[r²SCAN+rVV10] AlN(10-10), with one NH2 on each top Al and one H on each top N, after adsorbing 1.1 HF per nm², surface unit cell of 0.93 nm² (remark: from a provisional projection): mean ICOHP for H-N pairs where the added H binds to 1 N = -8.79 eV, average H–N ICOBI of added H atoms coordinated to 1 N = 0.90